Calculated properties

compound & case & theory & remark & segregation energy, E(La at site) − E(La at slab centre) [eV per La] \\
\hline
freestanding (101)-oriented tetragonal HfO$_{2}$ (P42/nmc) thin film with a thickness of 6 cation layers & indexed on a 3.6 × 3.6 × 5.2 Å cell, 1×2 cell, bare, doped with 2 La for Hf and 1 O vacancy per 89 Å² cell, dopants in the second cation layer & PBEsol on r2SCAN+rVV10 geometries & the same calculation in r2SCAN+rVV10 missed its lab check; the doped film is only metastable; the doped film is only metastable with the dopants in the middle & -0.601 \\